formula; symmetry; system; method; result
BrOY; R3̄m, #166; at the lattice parameters of YOCl; PET-OMAD-S+D3(BJ) (machine-learned potential); "second-order elastic constant C44 40.95 GPa; νH 0.309"
AlNaSiTe₄; I4̄, #82; -; SevenNet-l3i5 (machine-learned potential); "second-order elastic constant C44 5.62 GPa; νH 0.381; polycrystalline longitudinal sound velocity 2.411 km s⁻¹; shear sound speed (polycrystalline) 1.058 km s⁻¹; Debye temperature derived from elastic moduli 108.2 K"